First-principles data

## surface reaction Si3H8* → SiH3SiHSiH3* + H* on CsCl-type RuSi (110), Ru/Si-terminated, carrying 12.3 O per nm² beforehand, slab cell with a surface area of 0.97 nm²
rev-vdW-DF2 results
remark: the layer has a lower arrangement that the search missed; the barrier may be too high, as the path starts above the reactants' lowest state; the surface itself rearranges; counts from the reactant's rearranged layer; the top may be too high, as its layer is in a higher form than the reactant's; the search may have missed a lower arrangement of the layer; may include a further rebuilding of the surface; a lower path, on which other bonds change too, may exist
Si-H distance in the transition state (breaking bond): 1.67 Å
magnitude of the transition state's imaginary frequency (rigid slab): 74 cm-1
net Bader charge on the adsorbate in the transition state: 0.15 e
zero-point correction to the forward barrier: 0.02 eV

## SiHCl3* → SiCl3* + H* on CoSi(100) (Co/Si-terminated) with 0.6 nm⁻² of preadsorbed 1,4-diisopropyl-1,4-diazabutadiene, 1.56 nm² cell, iPr-dad: 1,4-diisopropyl-1,4-diazabutadiene
rev-vdW-DF2 results
Si-H distance in the transition state (breaking bond): 2.66 Å
magnitude of the transition state's imaginary frequency (rigid slab): 474 cm-1
net Bader charge on the adsorbate in the transition state: -0.57 e
zero-point correction to the forward barrier: -0.06 eV

## the reaction Si2H6* → SiH3SiH2* + H* on Si-terminated CoSi2(111) precovered with 0.7 iPr-dad per nm², 1.49 nm² cell, iPr-dad: 1,4-diisopropyl-1,4-diazabutadiene
rev-vdW-DF2 results
Si-H distance in the transition state (breaking bond): 1.65 Å
magnitude of the transition state's imaginary frequency (rigid slab): 279 cm-1
net Bader charge on the adsorbate in the transition state: -0.15 e
zero-point correction to the forward barrier: -0.07 eV

## the reaction SiHCl2* → SiCl2* + H* on Rh(100)
rev-vdW-DF2 results
remark: the saddle is mainly another motion than the bond's breaking
Si-H distance in the transition state (breaking bond): 1.51 Å
magnitude of the transition state's imaginary frequency (rigid slab): 57 cm-1
net Bader charge on the adsorbate in the transition state: 0.08 e
zero-point correction to the forward barrier: -0.02 eV

## the reaction SiH4* + Cl* → SiH3* + HCl* on Si-terminated NiSi2(111) precovered with 9.5 Cl per nm², 1.15 nm² cell
rev-vdW-DF2 results
remark: the barrier may be too high, as the path starts above the reactants' lowest state; the surface itself rearranges; the layer rearranges into a higher form than its reference, and a lower one may exist
Si-H distance in the transition state (breaking bond): 1.91 Å
H-Cl distance in the transition state (forming bond): 1.46 Å
magnitude of the transition state's imaginary frequency (rigid slab): 289 cm-1
net Bader charge on the adsorbate in the transition state: -0.06 e
zero-point correction to the forward barrier: -0.04 eV